the reaction Al(CH3CH(CH2)CH3)3Cl* + ZrCp2Cl* → Zr(CH3CH(CH2)CH3)Cp2Cl* + Al(CH3CH(CH2)CH3)2Cl* on Al-terminated D023-ZrAl3(110)
functional: rev-vdW-DF2
remark: this method missed its lab check; a much lower path may exist; only an estimate, as no saddle converged
E_TS − E_IS, with the reactants adsorbed separately as the initial state: 1.74 eV

reaction Mo(N(CH3)2)4* + H* → Mo(N(CH3)2)3* + HN(CH3)2* on Mo(321) precovered with 10.8 H per nm², supercell area of 1.67 nm²
functional: r2SCAN+rVV10//rev-vdW-DF2
remark: the same calculation in rev-vdW-DF2 missed its lab check on clean surfaces' barriers; only an estimate, as no saddle converged
E_TS − E_IS, with the reactants adsorbed separately as the initial state: 1.16 eV